C1 O2 Zr6 (P-31m, No. 162) was studied in r2SCAN, where its energy of formation equals -1.54 eV/atom.
Within LDA, the (110) Ir1 Ti2 V2 surface (I4/mmm, No. 139) (8.6 Å film) (remark: doubtful: it includes the strain energy of another functional's geometry) is found to have a surface energy of 2.76 J/m2.
Within SevenNet-0 (machine-learned potential), Bi2 O1 Sr3 (Cmcm, No. 63) is found to have a shear modulus (Hill average) of 11.60 GPa, a Young's modulus (Hill average) of 30.56 GPa, a Poisson's ratio (Hill average) of 0.318, a longitudinal speed of sound in a polycrystal of 2.712 km/s, a transverse speed of sound in a polycrystal of 1.402 km/s and an elastic Debye temperature of 146.1 K.
A neutral selenium vacancy (V_Se) (site 6 of 6) in a sheet of Bi1 Sb2 Sc1 Se6 (20-atom cell) was studied in HSE06, where its calculated widest gap near the Fermi level equals 1.019 eV and its calculated gap between filled and empty levels equals 1.019 eV.
Al4 Co2 Cu1 Ru1 (I4/mmm, No. 139) was studied in r2SCAN, where its lattice constant a equals 3.945 Å, its lattice constant c equals 12.52 Å, its density equals 6.652 g/cm³, its mean distance to the nearest neighbour equals 2.456 Å and its shortest distance between two atoms equals 2.413 Å.
Phosphorus substituting for silicon (P_Si) (site 4 of 10) in ordered Sn0.125Ge0.25Si0.625 (P3m1, No. 156) (1 in 30) was studied in r2SCAN, where its density of states within about 0.4 eV of the Fermi level equals 0.137 states/eV per atom.
Within N12, the (010) Al2 As1 Ga1 Sb2 surface (Cm, No. 8) (8.5 Å film) is found to have a surface energy of 0.53 J/m2.
A thin (110)-oriented layer of Ni1 Y2 Zn1 (about 10 Å thick, with Sc for the outermost Y) was studied in PBEsol, where its mean distance to the nearest neighbour equals 2.637 Å, its height between the outermost atoms equals 7.006 Å and its distance from a replaced site to the nearest atom of the rest of the film equals 2.488 Å.
Within PBEsol, antimony substituting for selenium (Sb_Se) in chalcopyrite silver aluminum selenide (I-42d, No. 122) (1 in 16) is found to have a substitution energy of 2.13 eV.
AgPd4Sn (R3) was studied in PET-MAD-S 1.6 (machine-learned potential), where its bulk modulus equals 135 GPa.
Silicon substituting for aluminum (Si_Al) in ordered Ga0.75Al0.25P0.25As0.75 (Pmm2, No. 25) (1 in 4) was studied in PET-MAD-S 1.6 (machine-learned potential), where its substitution energy equals 1.25 eV.
Within r2SCAN, Ag2 Cu1 Se4 Sn1 (I-4, No. 82) is found to have a density of states within about 0.4 eV of the Fermi level of 0.546 states/eV per atom.
Within vdW-DF2, silicon substituting for germanium (Si_Ge) (9-fold site) in Ca5 Ge3 H1 (Fmmm, No. 69) (1 in 12) is found to have a density of states within about 0.4 eV of the Fermi level of 0.523 states/eV per atom.
Antimony substituting for tin (Sb_Sn) in Ba3 Pt4 Sn4 (I-43m, No. 217) (12.5% Sb) was studied in BEEF-vdW, where its density of states within about 0.4 eV of the Fermi level equals 0.603 states/eV per atom.
Within MACE-MPA-0 (machine-learned potential), Al2 Cu5 Si1 (I4/mmm, No. 139) is found to have a lowest optical phonon at the zone centre (negative if imaginary) of 100.6 cm⁻¹.
Co1 Cu2 In3 (C2/m, No. 12) was studied in r2SCAN, where its density of states within about 0.4 eV of the Fermi level equals 0.383 states/eV per atom.
Within r2SCAN, the (010) surface of MgCu2SnSe4 (Pmn21) (14.0 Å film) is found to have a work function of 5.17 eV.
C2 In1 Nb4 Se1 (P-6m2, No. 187) was studied in HSE06 (remark: doubtful: it includes the strain energy of another functional's geometry), where its energy of formation equals -0.69 eV/atom.
Within HISS, ScInGaN3 (P3m1) is found to have a calculated widest gap near the Fermi level of 2.766 eV and a calculated gap between filled and empty levels of 2.766 eV.
the (11-20) Li1 O3 Ru1 surface (R3c, No. 161) (7.5 Å film) was studied in MS-PBEl, where its work function equals 5.50 eV.
Germanium substituting for silicon (Ge_Si) in O1 Si1 Ti3 (Cmcm, No. 63) (1 in 6) was studied in r2SCAN, where its density of states within about 0.4 eV of the Fermi level equals 0.474 states/eV per atom.
The (11-20) surface of YTlSeTe (P-6m2) (4.2 Å film) was studied in r2SCAN, where its ionization energy equals 5.61 eV.
Within r2SCAN+SOC, the (001) As2 Rh2 Sr1 surface (P21/c, No. 14) (16.7 Å film) is found to have a work function of 4.20 eV.
Within SCAN+rVV10, the (001) F6 Sn1 Sr1 surface (Fm-3m, No. 225) (13.1 Å film) is found to have an ionization energy of 9.40 eV.